[r2SCAN] BaCuCrS3 in P21/m: E_f = -1.34 eV/atom
[r2SCAN] Ni6RhCoRu8 in Cm: E_f = 0.18 eV/atom